Calculated properties

compound, space group, case, functional, computed E_gap [eV]
Pt8Al, #139, "-3% [001] uniaxial strain, lateral dimensions fixed", vdW-DF-C09, 0.00